First-principles data

compound, symmetry, case, theory, result
Ag₅Si, Amm2, +2% [100] uniaxial strain, LDA, density of states within about 0.2 eV of the Fermi energy 0.309 states/eV per atom
CeReIn5, P4/mmm, -, r²SCAN, density of states within about 0.2 eV of the Fermi energy 0.548 states/eV per atom; spin polarization near the Fermi level 16.61 %; largest atomic spin magnetic moment 0.916 μ_B